First-principles data

When TiAgAl5 (P4/mmm) is calculated with r2SCAN, the D(E) averaged from about 0.2 eV below to about 0.2 eV above EF is 0.366 states/eV per atom.
We ran r2SCAN on K2NaLiZn2S4 (C222) and found that its heat of formation is -1.22 eV per atom.
We ran PBEsol on Ni5Al (Cmmm) and found that its magnetic moment is 0.21 μ_B/atom.
When CsIrS2 (R-3m) is calculated with PBEsol, the me* is 0.36 mₑ.
When Y2NbVO8 (I-4) is calculated with PBEsol (remark: doubtful: the cell and its end members may not have kept one structure), the mixing energy relative to YNbO4 and YVO4 in the I41/a structure is 6.911 meV atom⁻¹.
When Hf8CN (Fm-3m) is calculated with r2SCAN (remark: without LO-TO splitting), the highest Γ-point phonon frequency is 543 cm⁻¹.
When CoPdNi4 (P3m1) (-1.2% [11-20] uniaxial strain) is calculated with r2SCAN, the lowest zone-center optical phonon frequency (negative if imaginary) is 61.85 cm⁻¹.
We ran PET-OMAD-S (machine-learned potential) on Mg4GeSe4S (Cm) and found that its transverse sound velocity vt of the polycrystalline aggregate is 3.107 km/s and its θD from the mean sound velocity is 377.8 K.